Formula; Space group; Functional; Mass loss as Cl2 in the first decomposition step [%]
KNaPbCl6; P21; r2SCAN+rVV10; 7.4